* alpha-tin monoxide, Sn-site Pb (Pb_{Sn}), 1/16 substitution: AM05 density of states N(E) averaged over approximately E_F ± 0.4 eV 0.055 states/eV per atom
* hexagonal TaMo3Se6Te2 [#187], Mo-site In (In_{Mo}) (site 2 of 2), with 11.1% indium: rev-vdW-DF2 density of states N(E) averaged over approximately E_F ± 0.4 eV 0.438 states/eV per atom
* tetragonal ScRh2CoC [#123]: HSE06 hybrid DFT density of states N(E) averaged over approximately E_F ± 0.4 eV 0.163 states/eV per atom
* orthorhombic Ge3Si6C [#44], neutral Si antisite on the Ge site (Si_{Ge}) (site 1 of 3), cell size N_atoms = 50: DFT (PBEsol) density of states N(E) averaged over approximately E_F ± 0.4 eV 0.096 states/eV per atom